{"formula": "double perovskite LiLa₂MoO₆", "case": "neutral vacancy on the La sublattice, simulation box of 40 atoms", "xc": "vdW-DF2", "net spin moment of the cell [μB]": 1.002, "largest spin moment on one atom [μB]": 0.674}
{"formula": "TlAt", "sg": "Fm-3m", "case": "neutral Tl-on-At antisite, 32-atom cell", "xc": "GGA-PBEsol", "remark": "doubtful: the moment doesn't fit the electron count, so bands are partly filled on this k-mesh", "net spin moment of the cell [μB]": 1, "largest spin moment on one atom [μB]": 0.263}
{"formula": "palmierite-type Ba₃Nb₂O₈", "case": "Nb-site Sn, substituted fraction x = 1/4", "xc": "r²SCAN", "net spin moment of the cell [μB]": 1, "largest spin moment on one atom [μB]": 0.281}
{"formula": "cubic pyrochlore Ca₂Ta₂O₇", "case": "O-site C (next to 4 Ca), substituted fraction x = 1/28", "xc": "r²SCAN", "net spin moment of the cell [μB]": 2}
{"formula": "tetragonal BaWO₄", "case": "Ba-site Cs, substituted fraction x = 1/4", "xc": "r²SCAN", "net spin moment of the cell [μB]": 1, "largest spin moment on one atom [μB]": 0.122}
{"formula": "β-V₂O₅", "case": "vanadium-site Ir (4-fold site), substituted fraction x = 1/8", "xc": "r2SCAN+D3(BJ)", "net spin moment of the cell [μB]": 2}
{"formula": "Gd₂V₂O₇", "sg": "P-1, triclinic", "case": "neutral vacancy on the Gd sublattice (site 1 of 2), simulation box of 44 atoms", "xc": "GGA-PBEsol", "remark": "not the ground state", "net spin moment of the cell [μB]": 54, "largest spin moment on one atom [μB]": 6.869}
{"formula": "KTaO3", "sg": "C2/m", "case": "Ti substituting for Ta (5-fold site), 25% Ti", "xc": "rSCAN", "net spin moment of the cell [μB]": 1, "largest spin moment on one atom [μB]": 0.313}
{"formula": "tetragonal ADA (H₆AsNO₄)", "case": "N-site S, substituted fraction x = 1/4", "xc": "GGA-PBEsol", "net spin moment of the cell [μB]": 1}
{"formula": "α-cristobalite SiO₂", "case": "O-site C, C doping level: 3.12%", "xc": "r²SCAN", "net spin moment of the cell [μB]": 2, "largest spin moment on one atom [μB]": 1.036}
{"formula": "β-TeO₃", "case": "Te-site Ga, substituted fraction x = 1/8", "xc": "SCAN", "net spin moment of the cell [μB]": 3, "largest spin moment on one atom [μB]": 0.370}
{"formula": "MgCO₃", "sg": "P321, trigonal", "case": "neutral vacancy on the Mg sublattice (site 1 of 2), simulation box of 45 atoms", "xc": "r²SCAN", "net spin moment of the cell [μB]": 2, "largest spin moment on one atom [μB]": 0.126}
{"formula": "Ba2ZrTiO6", "sg": "P4mm", "case": "Bi substituting for Zr, 1 in 4", "xc": "rMS-RPBEl", "remark": "doubtful", "net spin moment of the cell [μB]": 0.954}
{"formula": "ordered Ga₀.₂₅Al₀.₇₅P₀.₂₅As₀.₇₅", "sg": "Pmm2, orthorhombic", "case": "neutral vacancy on the As sublattice (next to 4 Al), simulation box of 32 atoms", "xc": "r²SCAN", "net spin moment of the cell [μB]": 1, "largest spin moment on one atom [μB]": 0.123}
{"formula": "ordered KTa₀.₅Nb₀.₅O₃", "sg": "Cm, monoclinic", "case": "Nb-site Zr, substituted fraction x = 1/4", "xc": "GGA-PBEsol", "remark": "doubtful", "net spin moment of the cell [μB]": 0.447, "largest spin moment on one atom [μB]": 0.026}
{"formula": "ordered Si₀.₅Ge₁.₅N₂O", "sg": "P1, triclinic", "case": "neutral vacancy on the N sublattice (site 4 of 4), simulation box of 30 atoms", "xc": "GGA-PBEsol", "remark": "doubtful: the cell isn't fully relaxed", "net spin moment of the cell [μB]": 1, "largest spin moment on one atom [μB]": 0.144}